First-principles data

Within HSE06, Hf$_2$BiAs (R$\bar{3}$m, rhombohedral) is found to have an energy of formation of -0.64 eV/atom.
InHgGaF$_6$ (P312, trigonal) was studied in HSE06 (remark: doubtful: it includes the strain energy of another functional's geometry), where its energy of formation equals -2.11 eV/atom.